Computed values

| Compound | Symmetry | Functional | Magnetisation μ_0M [T] |
|---|---|---|---|
| monoclinic C₈H₂₀N₂NiO₆ | P2₁/c, #14 | r2SCAN+rVV10 | 0.078 |